At the a mean-field microkinetic model on r2SCAN+rVV10//rev-vdW-DF2 (worse than guessing on published processes) level, thermal ALD of TiSi2 on Si-terminated C49-TiSi2(021) (axes a < c < b) from Ti(N(CH3)2)4, then Si2H6 (doses: 10 Pa for 2 s then 100 Pa for 10 s, with 5 s purges) (remark: this model missed its lab check; the model has no sink for the precursor's carbon, so any that stays limits growth; no growth of TiSi2, with solid C favoured; that may be false, as this functional puts deposition too far uphill) shows a net Si deposition per ALD cycle at 100 °C of 0.00 atoms/nm² and a net Ti deposition per ALD cycle at 100 °C of 0.00 atoms/nm².

At the a mean-field microkinetic model on optB88-vdW//rev-vdW-DF2 (worse than guessing on published processes) level, thermal ALD of WSi2 on Si-terminated tetragonal WSi2(112) using W(CO)6 and then SiH3CH3 (doses: 10 Pa for 2 s then 100 Pa for 10 s, with 5 s purges) (remark: this model missed its lab check; growth from the precursor alone may be false; the model has no sink for the precursor's carbon, so any that stays limits growth; saturation is unsure, as dense layers rebuild the surface; no growth of WSi2, with solid C favoured; that may be false, as this functional puts deposition too far uphill) shows a net Si deposition per ALD cycle at 400 °C of 0.00 atoms/nm² and a net W deposition per ALD cycle at 400 °C of 0.00 atoms/nm².